First-principles data

Compound	Symmetry	Method	ΔE_coh (DMC − DFT) [eV per atom]
SiOF2	Ama2, No. 40	diffusion Monte Carlo on cohesion (with LDA's fixed nodes, against r²SCAN)	0.07
NiAs-type BaO	P63/mmc	diffusion Monte Carlo on cohesion (with LDA's fixed nodes, against r²SCAN)	-0.08
Zr(HPO4)F2	P2, No. 3	diffusion Monte Carlo on cohesion (with LDA's fixed nodes, against r²SCAN+rVV10)	-0.04
Li6Ca14P6SI14	P-3	diffusion Monte Carlo on cohesion (with LDA's fixed nodes, against r²SCAN)	-0.05
BaBeO2	Cmce	diffusion Monte Carlo on cohesion (with LDA's fixed nodes, against r²SCAN)	-0.17
CaSi2B2O8	P-1	diffusion Monte Carlo on cohesion (with LDA's fixed nodes, against r²SCAN)	-0.01
Mg2OF2	R-3m, No. 166	diffusion Monte Carlo on cohesion (with LDA's fixed nodes, against r²SCAN+rVV10)	-0.14
Si3BC3S	P-3m1, No. 164	diffusion Monte Carlo on cohesion (with LDA's fixed nodes, against r²SCAN+rVV10)	-0.11
P2S7	P21/c	diffusion Monte Carlo on cohesion (with LDA's fixed nodes, against r²SCAN+rVV10)	-0.21
Y4Zr3O12	P-1	diffusion Monte Carlo on cohesion (with LDA's fixed nodes, against r²SCAN)	0.11
AlBO3	Pbcn, No. 60	diffusion Monte Carlo on cohesion (with LDA's fixed nodes, against r²SCAN)	0.00
LiBa2BrO6	Fm-3m, No. 225	diffusion Monte Carlo on cohesion (with LDA's fixed nodes, against r²SCAN)	-0.15
Li3AsO4	Pmn2_1, No. 31	diffusion Monte Carlo on cohesion (with LDA's fixed nodes, against r²SCAN)	0.05
SO2F2	Fmm2, No. 42	diffusion Monte Carlo on cohesion (with LDA's fixed nodes, against r²SCAN+rVV10)	-0.13
alpha-B2O3	P3_121, No. 152	diffusion Monte Carlo on cohesion (with LDA's fixed nodes, against r²SCAN)	0.02
SiS2	P2_1/c, No. 14	diffusion Monte Carlo on cohesion (with LDA's fixed nodes, against r²SCAN+rVV10)	-0.12
LiAl(CN2)2	Pbcn, No. 60	diffusion Monte Carlo on cohesion (with LDA's fixed nodes, against r²SCAN)	0.03
SiTeI2	Pna2_1, No. 33	diffusion Monte Carlo on cohesion (with LDA's fixed nodes, against r²SCAN)	0.08
CaI2	P4_2/mnm, No. 136	diffusion Monte Carlo on cohesion (with LDA's fixed nodes, against r²SCAN+rVV10)	-0.10
Sb2F7	P2_1/m, No. 11	diffusion Monte Carlo on cohesion (with LDA's fixed nodes, against r²SCAN+rVV10)	-0.12
Cs2KLi2I5	Pnma	diffusion Monte Carlo on cohesion (with LDA's fixed nodes, against r²SCAN)	0.11
BeB2C2	Cc	diffusion Monte Carlo on cohesion (with LDA's fixed nodes, against r²SCAN)	-0.13
Cs3K7BaSb4	R3m, No. 160	diffusion Monte Carlo on cohesion (with LDA's fixed nodes, against r²SCAN)	0.00
C3H	R-3m	diffusion Monte Carlo on cohesion (with LDA's fixed nodes, against r²SCAN+rVV10)	-0.01